{"compound": "TiSi", "system": "(010)-cut slab, around 8 Å in thickness", "method": "DFT-PBEsol", "WF [eV]": 3.65}
{"compound": "Ni2Se3(10-11) surface", "space_group": "R-3c, no. 167", "system": "7.5-Å-thick slab", "method": "HISS", "WF [eV]": 5.70}
{"compound": "CoPt", "system": "(10-10)-cut slab, thickness ~9 Å, Pd replacing the outermost Pt atoms", "method": "DFT-PBEsol", "WF [eV]": 5.20}
{"compound": "CoTi2S4(001) surface", "space_group": "C2/m, no. 12", "system": "15.3-Å-thick slab", "method": "DFT-PBEsol", "WF [eV]": 4.99}
{"compound": "Ti5GeSb2(101) surface", "space_group": "I4/mcm, no. 140", "system": "11.5-Å-thick slab", "method": "BEEF-vdW", "WF [eV]": 4.05}
{"compound": "Sc4HfAl2(10-11) surface", "space_group": "R-3m, no. 166", "system": "12.3-Å-thick slab", "method": "DFT-r2SCAN", "WF [eV]": 3.31}
{"compound": "CaAg3In", "space_group": "I4mm", "system": "(100) surface, 8.2 Å film", "method": "DFT-PBEsol", "WF [eV]": 3.79}
{"compound": "Ag3Cu2(110) surface", "space_group": "P4/mmm, no. 123", "system": "8.0-Å-thick slab", "method": "DFT-PBEsol", "WF [eV]": 4.50}
{"compound": "CaPtZnAl2", "space_group": "I4mm", "system": "(100) surface, 12.4 Å film", "method": "DFT (LDA)", "WF [eV]": 3.68}
{"compound": "MoFe4(101) surface", "space_group": "I4/m, no. 87", "system": "7.9-Å-thick slab", "method": "r2SCAN+rVV10", "remark": "doubtful", "WF [eV]": 4.32}
{"compound": "Pt3Cu2(10-10) surface", "space_group": "P-3m1, no. 164", "system": "7.0-Å-thick slab", "method": "r2SCAN+SOC", "WF [eV]": 5.08}
{"compound": "Ca3AgIn2", "space_group": "P4/mmm", "system": "(110) surface, 10.5 Å film", "method": "vdW-DF3-opt2", "WF [eV]": 3.30}
{"compound": "MgPdF4(010) surface", "space_group": "Cmmm, no. 65", "system": "6.7-Å-thick slab", "method": "DFT-PBEsol", "WF [eV]": 6.92}
{"compound": "Ti3Ru2(101) surface", "space_group": "P4/mmm, no. 123", "system": "6.0-Å-thick slab", "method": "r2SCAN+rVV10", "WF [eV]": 3.90}
{"compound": "Ni2AuCu(100) surface", "space_group": "I-4m2, no. 119", "system": "3.7-Å-thick slab", "method": "DFT-r2SCAN", "remark": "doubtful", "WF [eV]": 5.00}
{"compound": "MoPd12(001) surface", "space_group": "Im-3, no. 204", "system": "7.3-Å-thick slab", "method": "DFT-HSE06", "WF [eV]": 4.94}